First-principles data

crystal  space group  system  functional  remark  formation energy E<sub>f</sub> [eV]
Rh<sub>14</sub>CuAl  P4/mmm  neutral antisite aluminum on the rhodium sublattice (site 4 of 5), 32-atom host supercell, chemical potentials taken from the elemental phases  DFT (PBEsol)  -  -2.03
Nb<sub>3</sub>CN<sub>2</sub>  P-6m2  neutral carbon vacancy, 48-atom host supercell, chemical potentials taken from the elemental phases  DFT (PBEsol)  -  1.86
Pd<sub>3</sub>Se<sub>4</sub>  R-3m  neutral selenium vacancy (site 1 of 2), 28-atom supercell, Pd-rich conditions  r2SCAN meta-GGA  doubtful: it includes the strain energy of another functional's geometry  0.90
Ga4P2AsSb  P-4m2  neutral As-on-P antisite, 32-atom cell, from the pure elements  SevenNet-l3i5+D3(BJ) (machine-learned potential)  -  0.12
La6P3As2Bi  C2/m  neutral Bi interstitial, 36-atom cell, from the pure elements  r2SCAN meta-GGA  -  2.79
Co2N  Pbcn  neutral Co vacancy, 24-atom cell, N-rich  PET-OMat-S (machine-learned potential)  -  0.29
ordered Hf<sub>0.5</sub>Ti<sub>0.5</sub>O<sub>2</sub>  Pnc2  neutral titanium vacancy, 24-atom host supercell, chemical potentials taken from the elemental phases  r2SCAN meta-GGA  -  16.62
ordered In<sub>0.2</sub>Ga<sub>0.4</sub>Al<sub>0.4</sub>P  Cm  neutral gallium vacancy (site 1 of 2), 30-atom host supercell, chemical potentials taken from the elemental phases  MACE-MPA-0 (machine-learned potential)  -  2.87
ordered RuGe<sub>0.125</sub>Si<sub>0.875</sub>  P4/mmm  neutral silicon vacancy (site 5 of 5), 32-atom host supercell, chemical potentials taken from the elemental phases  PET-OMat-S (machine-learned potential)  -  1.52
In<sub>5</sub>Ga<sub>2</sub>P<sub>5</sub>As<sub>2</sub>  Cm  neutral antisite gallium on the indium sublattice (site 3 of 5), 42-atom host supercell, chemical potentials taken from the elemental phases  MACE-MPA-0 (machine-learned potential)  -  -0.27
AgPbSeF  P4/nmm  neutral hydrogen interstitial, 32-atom host supercell, chemical potentials taken from the elemental phases  r²SCAN+SOC  doubtful: it includes the strain energy of another functional's geometry  1.63
ordered Zr<sub>0.5</sub>Ti<sub>0.5</sub>PtSi  R3m  neutral silicon vacancy (10-fold site), 24-atom host supercell, chemical potentials taken from the elemental phases  rSCAN  doubtful: it includes the strain energy of another functional's geometry  3.75